formula & space group & system & functional & remark & A$_{iso}$(¹³⁹La) [MHz] & axial component T of the ¹³⁹La A-tensor (A∥ = a$_{iso}$ + 2T) [MHz] \\
\hline
hexagonal La2O3 & P-3m1 & Cr on La's site, charge -2, spin 5/2, about C1 symmetry, nucleus: La with 7 O at 2.39 to 2.76 Å, 5.4 Å from the atom with the most spin & DD-PBE0 on HSE06 geometries & hardly checked against measurements for such a metal; this charge is never the stable one; the ground state is unsure; the isotropic part lacks core polarization & 2.49 & 0.27 \\